{"compound": "Nb2Rh2B3", "space_group": "P-3", "method": "r2SCAN", "ΔH_f [eV/atom]": -0.56}
{"compound": "CaOs2O6", "space_group": "Pnma", "method": "r2SCAN", "density ρ [g/cm³]": 8.06, "E_compound − E_competing phases [meV/atom]": -33, "cohesive energy E_c [eV/atom]": 5.63}
{"compound": "Bi2CrS4", "space_group": "P-1", "method": "r²SCAN+rVV10", "V/N [Å³ per atom]": 22.8}
{"compound": "K3Rh2", "space_group": "P3", "method": "r2SCAN", "remark": "the magnetic order is undecided", "magnetization M [μB per atom]": 0.02}